DFT results

[HSE06 ΔSCF on r2SCAN+rVV10 geometries] amorphous HfO2 with 6.7 OH per nm², F atom (bonded to C) of intact adsorbed CF2, coverage 0.84 per nm² (remark: its lab check passed, but had no case like this; one small patch, and a learned potential made the glass; partly dissociated, with a bond stretched by over 18%; at best metastable, as a reacted form is lower; a bond of the surface opens): binding energy Eb of the fluorine 1s level with respect to the vacuum level of the surface without adsorbates (calibrated to one measured line) = 690.70 eV